DFT results

compound	space group	system	method	remark	result
C11b tungsten disilicide	-	(001) slab, 11.7-Å-thick slab	PET-OMAD-S (machine-learned potential)	-	surface energy 2.48 J/m2
Ga4CdAs4S	R3m	(11-20) slab, 8.0-Å-thick slab	LDA	-	electron affinity 3.98 eV
YSc2InN4	I-4m2	-	HSEsol	-	calculated smallest direct gap 1.754 eV
Mo2WTa2	Fmmm	(010) slab, 9.1-Å-thick slab	EAM (force field)	-	surface energy 2.18 J/m2
In3Al2PAs4	R3m	-	PBE	-	volume 26.5 Å³/atom
NiTiSi2	Pmmn	neutral Ti_{Ni}, 32-atom host supercell	PBEsol	-	mean outward shift of the defect site's first shell of neighbours 0.046 Å; largest shift of a host atom 0.382 Å
CuPt-ordered In0.5Al0.5P	-	-	PBEsol+D3(BJ)	-	energy of formation -0.30 eV/atom
Mg2CdZnO4	P4mm	Al substituting for Zn, 1 in 4	PBE	-	lattice constant a 3.057 Å; lattice constant c 9.680 Å; mean distance from the doped site to its 5 nearest neighbours 1.919 Å; change in volume per atom 2.466 %
cadmium chloride (CdCl2)	R-3m	isolated sheet, 4-layer	WC	-	ionization energy 7.92 eV
GeSi2N4	Pm	Sb_{Ge} (site 2 of 2), 1 in every 4 substituted	PBEsol	doubtful	substitution energy 4.62 eV
Al2ScBiO6	R3	neutral Li_{i}, pure-element reservoirs, 40-atom supercell	PBE+rVV10L	doubtful: it includes the strain energy of another functional's geometry	defect formation energy 1.89 eV
ordered Sn0.5Si2.5N4	Pm	neutral Va_{N} (site 4 of 8), pure-element reservoirs, 28-atom supercell	MACE-MPA-0 (machine-learned potential)	-	defect formation energy 2.49 eV
Ga3PAsSb	P3m1	(11-20) slab, 6.1-Å-thick slab	PBEsol	-	ionization energy 5.00 eV
D019 MoRh3	P63/mmc	(0001) surface, 4.4 Å film	PBE	-	surface energy 2.21 J/m2
AlN	-	sheet	HSE06	-	calculated band gap 4.00 eV
TiHfS2Se2	Pm	-	RPBE	doubtful: it includes the strain energy of another functional's geometry	energy of formation -1.29 eV/atom
AlTa	P-6m2	(11-20) slab, 7.3-Å-thick slab	PBE	-	work function 3.84 eV
AlInO3	R32	-	r2SCAN	-	volume 10.5 Å³/atom
iron chromium sulfide (FeCr2S4)	I41/amd	Ti_{Cr}, 1 in every 8 substituted	rev-vdW-DF2	-	density of states within about 0.4 eV of the Fermi level 0.597 states/eV per atom; spin polarisation near the Fermi level 59.89 %; net spin moment of the cell 5.985 μB; largest spin moment on one atom 2.667 μB
W2TiHfO8	P1	-	LAK	doubtful: it includes the strain energy of another functional's geometry	energy of mixing from HfWO4 and TiWO4 in the Pc structure 2.835 meV/atom
LiKTe	P4/nmm	neutral Va_{Te}, biaxial ε_∥ = +1.5% on (001), 24 atoms/cell	AM05	-	calculated widest gap near the Fermi level 1.371 eV; calculated gap between filled and empty levels 0.844 eV
AlMg	R-3m	-	MEAM (force field)	-	volume 19.9 Å³/atom
B2 LiMg	Pm-3m	-	RPBE	-	calculated band gap 0.00 eV
ZnAlInO4	R3m	(11-20) slab, 6.6-Å-thick slab	PET-OMat-S (machine-learned potential)	-	surface energy 1.02 J/m2